Computed values

Compound & System & Theory & Remark & Result \\
\hline
the reaction CH3CH2OH* → CH3CH2O* + H* on Rh(111) precovered with 1.9 acac per nm² & 1.57 nm² cell, acac: acetylacetonate & RPBE//rev-vdW-DF2 & the barrier may be too high, as the path starts above the reactants' lowest state; the reactant is unbound in this method, so this means little & transition-state energy relative to the adsorbed reactant 1.23 eV \\
reaction H$_{2}$* → 2 H* on Si-terminated TaSi$_{2}$(10$\bar{1}$2) precovered with 9.2 Cl per nm² & 1.53 nm² surface supercell & rev-vdW-DF2 & this method missed its lab check on clean surfaces' barriers; the surface itself rearranges; the layer rearranges into a lower form than its reference; the layer has a lower arrangement that the search missed; counts from the reactant's rearranged layer; the top may be too high, as its layer is in a higher form than the reactant's; may include a further rebuilding of the surface; the layer is metastable; getting through the layer probably has a higher barrier & transition-state energy relative to the adsorbed reactant 0.46 eV \\
the reaction Ni(tmeda)Cl2* → NiCl2* + tmeda* on Al/Ni-terminated NiAl(110) precovered with 6.1 Cl per nm² & 1.64 nm² cell, tmeda: tetramethylethylenediamine & RPBE//rev-vdW-DF2 & the barrier may be too high, as the path starts above the reactants' lowest state; the search may have missed a lower arrangement of the layer; the path may rise further; only an estimate, as no saddle converged; may be bound too weakly, as this method favours another spin & transition-state energy relative to the adsorbed reactant 1.37 eV \\
reaction SiH$_{3}$Cl* → SiH$_{3}$* + Cl* on Si-terminated MnP-type RhSi(011) (axes b < a < c) precovered with 10.1 F per nm² & 1.58 nm² surface supercell & optB88-vdW//rev-vdW-DF2 & the same calculation in rev-vdW-DF2 missed its lab check on clean surfaces' barriers; the surface itself rearranges; the layer rearranges into a lower form than its reference; an adsorbed state may be short-lived; the layer has a lower arrangement that the search missed; the barrier may be too high, as the path starts above the reactants' lowest state; counts from the reactant's rearranged layer; the top may be too high, as its layer is in a higher form than the reactant's; may include a further rebuilding of the surface; a lower path, on which other bonds change too, may exist; DFT didn't follow the whole path & transition-state energy relative to the adsorbed reactant 3.41 eV \\
the reaction Ti(CH3)2Cp2* → Ti(CH3)2(Cp)* + (Cp)* on N/Ti-terminated TiN(100) & - & optB88-vdW//rev-vdW-DF2 & the same calculation in rev-vdW-DF2 missed its lab check; DFT didn't follow the whole path & transition-state energy relative to the adsorbed reactant 1.18 eV; transition-state energy relative to the gas-phase reactant 0.12 eV \\
the reaction MoH2(EtCp)2* → MoH2(cyclo[C(CHCH3)CHCHCHCH])(EtCp)* + H* on Mo(110) precovered with 1.7 (EtCp) per nm² & 1.75 nm² cell & RPBE//rev-vdW-DF2 & an adsorbate's ring lies on the surface, and has nearly left its metal & transition-state energy relative to the adsorbed reactant 1.14 eV \\
the reaction SiI3N(CH3)2* → SiI2N(CH3)2* + I* on Si-terminated ZrSi2(021) (axes c < a < b) & - & RPBE//rev-vdW-DF2 & the reactant is unbound in this method, so this means little & transition-state energy relative to the adsorbed reactant 0.04 eV \\
the reaction Mo((CH3)3CN)2(N(CH3)2)2* → Mo((CH3)3CN)2(CH3NCH2)(N(CH3)2)* + H* on Si-terminated tetragonal MoSi2(112) precovered with 4.8 CH3 per nm² & 1.65 nm² cell & RPBE//rev-vdW-DF2 & the barrier may be too high, as the path starts above the reactants' lowest state; the surface itself rearranges; the layer rearranges into a higher form than its reference, and a lower one may exist; the reactant is unbound in this method, so this means little & transition-state energy relative to the adsorbed reactant 2.83 eV \\